Compound	Space group	System	Method	Electron affinity χ [eV]
Hg2ZnSTe2	I-4m2, No. 119	(100) surface plane, 6.5 Å thick layer	DFT-PBEsol	4.25
CdZn2STe2	Imm2, No. 44	(010) surface plane, 12.8 Å thick layer	HISS+SOC	3.66